Calculated properties

We ran HSE06 on the (100) intermetallic TiCo surface (Pnma) (film 7.8 angstroms in thickness) and found that its work function is 3.41 eV.